Simulation summary

HSE06 hybrid DFT run on interstitial F near the a-HfO2/a-InGa3Zn2O8 interface, 5.4 Å into the amorphous InGa3Zn2O8 from interface 1, bonded to 1 Ga at charge +1, bonded to 2 Zn at charge -1 (remark: one site in one model; a metastable level; the glass itself may hold the carrier; this method missed its lab check) finished: transition level above valence band of amorphous InGa3Zn2O8 (0/-1) = 0.78 eV, transition level below conduction band of amorphous InGa3Zn2O8 (0/-1) = 2.09 eV, transition level above valence band of amorphous HfO2 (0/-1) = 0.38 eV, transition level below conduction band of amorphous HfO2 (0/-1) = 5.18 eV
r2SCAN meta-GGA run on N_O defect near the interface between amorphous Al2O3 and the amorphous InGa3Zn2O8 beneath it, 2.5 Å into the amorphous InGa3Zn2O8 from interface 1, at a site bonded to 2 Ga + 2 Zn (remark: one site in one model; a metastable level in HSE06; the glass itself may hold the carrier; includes a wider rearrangement of the stack; not converged with the cell's size; an unsure charge correction; the same calculation in HSE06 missed its lab check) finished: transition level above valence band of amorphous InGa3Zn2O8 (+4/+3) = 1.14 eV, transition level above valence band of amorphous InGa3Zn2O8 (+3/+2) = 1.11 eV, transition level above valence band of amorphous InGa3Zn2O8 (+2/+1) = 1.59 eV